Computed values

Y5P4Sb (R-3m); r²SCAN; volume: 24.1 Å³/atom
(1 0 0)-oriented Cd2SnSiP4 surface (I-4, tetragonal), 8.6 Å slab; r²SCAN; theoretical band gap: 1.08 eV
Mg2ZnSb2 (P3m1, trigonal); GGA-PBEsol; density of states within about 0.4 eV of the Fermi level: 0.137 states/eV per atom
Hg (P63/mmc, hexagonal); r²SCAN; theoretical gap between filled and empty levels: 0.000 eV
AgMnSnSe4 (Imma), neutral Sn interstitial, 28-atom cell; GGA-PBEsol; largest shift of a host atom: 2.143 Å
La3YO6 (P-6m2, hexagonal), neutral Y on the La site (site 2 of 3), 30-atom simulation cell; r²SCAN; theoretical widest gap near the Fermi level: 1.991 eV; theoretical gap between filled and empty levels: 1.991 eV
Rb5SrK2Zn4Ge4 (P1, triclinic), closely spaced dopants; r2SCAN+rVV10; largest spin moment on one atom: 0.000 μB
Ni3InSn2 (P6/mmm, hexagonal), neutral Sn vacancy defect, relative to the pure elements, supercell of 36 atoms; HSE (remark: doubtful: it includes the strain energy of another functional's geometry); formation energy: 2.51 eV
Bi2WO6 (P42/mnm, tetragonal), N-for-O substitution (2-fold site), substituted fraction x = 1/24; GGA-PBEsol; substitution energy: 4.26 eV
VRh2Ga (P4/mmm, tetragonal), Au-for-Rh substitution, substituted fraction x = 1/16; PET-OMAD-S (machine-learned potential); substitution energy: 1.11 eV
(11-20)-oriented CoAuAgSn2 surface (P3m1, trigonal), 4.3 Å slab; r²SCAN (remark: doubtful: the cells may differ in a second way, such as a distortion that only some of them made, so their differences needn't come from the stated change); surface energy: 0.53 J/m2
Sn5Ge3Si4 (P1, triclinic), neutral Si vacancy defect (next to 2 Si and 2 Sn), 24-atom simulation cell; r²SCAN; mean outward shift of the defect site's first shell of neighbours: -0.591 Å; largest shift of a host atom: 2.162 Å
LaBiO2Br2 (P4mm, tetragonal); LDA; theoretical band gap: 2.02 eV
(0 0 1)-oriented ScNbP surface (Pnma, orthorhombic), 12.3 Å slab; PBEsol+DMFT; largest lasting moment of a d shell in the paramagnet: 0.161 μB; largest instantaneous moment of a d shell: 1.755 μB; mass enhancement of the quasiparticles: 1.056
Ni2AuSn4 (R-3m, rhombohedral); SOGGA; density of states within about 0.4 eV of the Fermi level: 0.383 states/eV per atom
(1 0 0)-oriented CoAgCu surface (C2/m, monoclinic), 11.9 Å slab; r²SCAN; theoretical band gap: 0.00 eV
trirutile-type NiTa2O6, vanadium-for-Ta substitution, substituted fraction x = 1/8; OFR2; theoretical widest gap near the Fermi level: 1.224 eV; theoretical gap between filled and empty levels: 1.224 eV
(1 1 0)-oriented Co2Si surface (Pnma, orthorhombic), 5.8 Å slab; r²SCAN; theoretical band gap: 0.00 eV; vs experiment: bulk Co2Si (Pnma): band gap 0 eV (metallic, no gap)
ZrTa4C3 (P63/mmc, hexagonal); rSCAN; density of states within about 0.4 eV of the Fermi level: 0.460 states/eV per atom
(1 1 0)-oriented ordered Zr0.5Ti0.5O2 surface (I41md, tetragonal), 7.1 Å slab; r2SCAN+rVV10; surface energy: 1.34 J/m2
(1 0 0)-oriented perovskite LuGaO3 surface, 8.3 Å slab; HISS; electron affinity: 2.95 eV
(1 1 0)-oriented HfCoNiGa surface (F-43m, cubic), 8.5 Å slab; r2SCAN+rVV10; work function: 4.32 eV
(1 1 0)-oriented Ba2PN3 surface (Cmcm, orthorhombic), 16.4 Å slab; r²SCAN; electron affinity: 1.28 eV
ZrTi5 (P-62m); r²SCAN; formation energy: 0.03 eV/atom
Hf2WTiO8 (Pm), N substituting for O (site 6 of 8), 1 in 16; GGA-PBEsol; substitution energy: 2.29 eV
(11-20)-oriented ordered Zr0.5Ti0.5As surface (P-3m1, trigonal), 7.4 Å slab; HSE; work function: 4.13 eV
(0 1 0)-oriented Ga4AlAsSb4 surface (Cm, monoclinic), 6.4 Å slab; HSE; electron affinity: 4.52 eV
Sc2In3AlN6 (P31m, trigonal), O-for-N substitution (next to 3 In and 1 Sc), x_O = 5.56%; GGA-PBEsol; reflectance at 589 nm: 18.43 %; refractive index at 589 nm: 2.502; refractive index at 193 nm: 1.894; extinction coefficient at 193 nm: 1.829
(1 0 0)-oriented HfZrSn surface (P4/nmm, tetragonal), 6.1 Å slab; r²SCAN; surface energy: 1.88 J/m2
Y4SiSe3 (I4/mmm, tetragonal); GGA-PBEsol; elastic constant C33: 192.2 GPa; elastic constant C44: 31.72 GPa; Poisson's ratio (Hill average): 0.248; longitudinal speed of sound in a polycrystal: 5.185 km/s; transverse speed of sound in a polycrystal: 3.003 km/s; elastic Debye temperature: 347.2 K
LaPtInGa2 (P4/nmm, tetragonal), neutral La vacancy defect, 30-atom simulation cell; r²SCAN; mean outward shift of the defect site's first shell of neighbours: -0.024 Å; largest shift of a host atom: 0.113 Å
TaW2SnS8 (Cm, monoclinic), free-standing 2D crystal, number of layers: 1; LDA; density of states within about 0.2 eV of the Fermi level: 0.378 states/eV per atom